First-principles data

[r2SCAN ΔSCF on r2SCAN+rVV10 geometries] bare Si(100) in the p(2×2) buckled-dimer reconstruction, surface Si atom (bonded to 3 Si, and to N of the adsorbate; 0.4 Å below the adsorbate-free surface's top heavy atom) beside intact adsorbed HNEt2, coverage 0.85 per nm²: Si 2p3/2 core-level binding energy (CLBE, from the surface's pre-adsorption vacuum level, aligned to one measured peak) = 104.94 eV, Si 2p3/2 chemical shift referenced to the substrate's own Si 2p3/2 line = 0.70 eV, initial-state Si 2p3/2 chemical shift referenced to the substrate signal = 0.56 eV, relaxation contribution to the Si 2p3/2 chemical shift with respect to the substrate peak = 0.14 eV